Computed values

Compound & Symmetry & System & Theory & Result \\
\hline
Ir & Fm-3m & C-O pair (interstitial C and O off-centre on a vacant Ir site), 108-site supercell, 1.25 Å apart, sharing 3 host neighbours, C beside 3 Ir, O beside 12 Ir & DFT (r2SCAN) & change in the relaxation volume on pairing -4.4 Å³; largest displacement of a host atom 0.06 Å; Bader charge of C 0.54 e; shortest C-Ir distance 2.00 Å; Bader charge of O -1.16 e; shortest O-Ir distance 2.57 Å \\
Cu & Fm3̄m, no. 225 & In_Cu–Pd_Cu defect pair, 108-site supercell, 2.63 Å apart, on lattice sites 2.53 Å apart, sharing 4 host neighbours & DFT (r2SCAN) & change in the relaxation volume on pairing 0.2 Å³; largest displacement of a host atom 0.11 Å; Bader charge of In 0.48 e; shortest In-Cu distance 2.58 Å; displacement of In off the lattice site 0.04 Å; Bader charge of Pd -0.45 e \\
Al & Fm3̄m, no. 225 & Mo_Al + N_i defect complex, 108-site supercell, 3.50 Å apart, sharing 2 host neighbours, N beside 4 Al & DFT (r2SCAN) & change in the relaxation volume on pairing 1.0 Å³; largest displacement of a host atom 0.19 Å; Bader charge of Mo -2.19 e; shortest Mo-Al distance 2.72 Å; displacement of Mo off the lattice site 0.09 Å; Bader charge of N -2.46 e \\